First-principles data

## W3VS5Se3 (space group P3m1), neutral Se vacancy (site 3 of 3), 36-atom cell
r2SCAN+D3(BJ) results
density of states within about 0.4 eV of the Fermi level: 0.102 states/eV per atom
spin polarisation near the Fermi level: -42.27 %
net spin moment of the cell: 2.904 μB
largest spin moment on one atom: 0.971 μB

## Ga6CuPd5 (space group Cmmm), (010) surface, 13.0 Å thick film
HSE results
calculated band gap: 0.0 eV

## Sc9Ga3O2 (space group P-3m1), Pb substituting for Ga (site 2 of 2), 1 in 6
DFT-LDA results
remark: doubtful: it includes the strain energy of another functional's geometry
substitution energy: 0.4 eV

## Co3PtIr2 (space group P4/mmm)
PET-OMat-S (machine-learned potential) results
shear modulus (Hill average): 129.6 GPa
Young's modulus (Hill average): 298.5 GPa
elastic constant C11: 355.1 GPa
elastic constant C12: -8.59 GPa
elastic constant C13: 83.03 GPa
elastic constant C33: 258.9 GPa